YSBr (#59) / r2SCAN+rVV10 / E_exf: 12.9 meV/Å²
LiSc₂Te₃ (#71) / r²SCAN (remark: 84% if the elements aren't told apart) / fractional area of the dominant set of symmetry-equivalent faces on the Wulff polyhedron: 60 %
Nb2Co3Ge (P63/mmc), (20-23) surface / r²SCAN / specific surface energy: 2.54 J m-2
LiRhIn₂ (#225) / r²SCAN / net spin moment: 0.00 μB/atom
Sc₈PtAu₂ (#12) / r²SCAN (remark: the magnetic order is undecided) / max. atomic moment: 0.24 Bohr magnetons / volume magnetization μ_0M: 0.00 T / magnitude of the spin polarization at the Fermi level: 0.00 % / min(E_non-FM) − E_FM: -2 meV per magnetic atom
wurtzite BeO (P63mc) / G₀W₀@r2SCAN / calculated G0W0 band gap: 11.23 eV [measured: band gap = 10.4 eV]
K2CrO4 (Pnma), (001) surface, no spin / r2SCAN+rVV10 / specific surface energy: 0.36 J m-2
InOF (#31) / a search for surface states (r2SCAN) / calculated total in-gap energy width of surface states: 0.01 eV / calculated band gap narrowing due to occupied surface states: 0.01 eV / calculated intrusion of empty surface bands into the bulk gap: 0.00 eV
Bi4V2O11 (P21/c) / r²SCAN / calculated E_g: 2.67 eV
Rh₃SnBi₂ (#63) / r²SCAN / shear elastic modulus: 50 GPa / E-modulus: 132 GPa
InSbTe₃ (#160) / HSE06+D3 / net spin moment: 0.00 μB/atom
MgZnS2 (Pna21), neutral Mg vacancy, Mg-rich / r²SCAN / energy of formation: 6.21 eV